Simulation summary

We ran r²SCAN+SOC on Ta_Sc in CSc2 (P-3m1) (1 out of 18) (remark: doubtful: it includes the strain energy of another functional's geometry) and found that its substitution energy E_sub is 0.3 eV. We ran MS0 on Fe_Ni in Co2NiS4 (I41/amd) (1 out of 4) (remark: doubtful: it includes the strain energy of another functional's geometry) and found that its substitution energy E_sub is 0.4 eV.